crystal; case; method; remark; result
the reaction Si2H6* → 2 SiH3* on Ni/Si-terminated NiSi(111) precovered with 1.7 CH2CHCH2 per nm²; 1.16 nm² cell; RPBE//rev-vdW-DF2; "not checked against measurements; an adsorbed state may be short-lived; it may split as it lands"; ΔEr (each adsorbed species calculated separately) -1.33 eV
N(CH3)2* → CH3NCH2* + H* on Si-terminated Mo3Si(110) with 11.8 Si/nm² preadsorbed; 1.35 nm² of surface per periodic cell; r²SCAN+rVV10//rev-vdW-DF2; "not checked against measurements; the surface itself rearranges"; ΔEr (each adsorbed species calculated separately) -0.08 eV
the reaction NiCp(NO)* → Ni(Cp)* + NO* on Al-terminated NiAl(100); -; optB88-vdW//rev-vdW-DF2; "this method puts whole depositions too far uphill; an adsorbate's ring lies on the surface, and has nearly left its metal"; ΔEr (each adsorbed species calculated separately) -1.60 eV
surface decomposition of Ir(CH2CH)* to Ir* + CH2CH* over Ir(100); -; r²SCAN+rVV10//rev-vdW-DF2; this method puts whole depositions too far uphill; ΔEr (each adsorbed species calculated separately) -0.22 eV
Ni(111) with 1.2 Cl per nm² on its terrace; etch step *NiCl + *Cl → NiCl2(g) (the Ni is an adatom, and takes Cl from the terrace), 0.83 nm² cell; RPBE//r²SCAN+rVV10; "not checked against measurements; the open-shell product is less sure"; "energy of reaction with the products at infinite separation 1.64 eV; energy change on desorption of the gaseous product 1.85 eV"
the reaction CH3NCHCCH2* → CH2CCHNCH2* + H* on Al/Cu-terminated θ-CuAl2(101); -; optB88-vdW//rev-vdW-DF2; not checked against measurements; ΔEr (each adsorbed species calculated separately) 0.69 eV
the reaction Hf(NH3)CpCl2* → Hf(NH2)CpCl2* + H* on Hf/N-terminated HfN(100); -; optB88-vdW//rev-vdW-DF2; this method puts whole depositions too far uphill; ΔEr (each adsorbed species calculated separately) -1.92 eV
the reaction CH3C(O)O* → CH3CO* + O* on Pt(111); -; r²SCAN+rVV10//rev-vdW-DF2; not checked against measurements; ΔEr (each adsorbed species calculated separately) 0.54 eV